DFT results

compound & case & functional & shortest O–Ru bond length between adsorbate and surface [Å] & d(C–H) in the adsorbate [Å] & d(C–O) in the adsorbate [Å] \\
\hline
HCHO adsorbed on Ru(0001) already carrying 11.8 F adatoms per square nanometre & 1.02 nm² of surface per periodic cell & rev-vdW-DF2 & 2.08 & 1.10 & 1.23 \\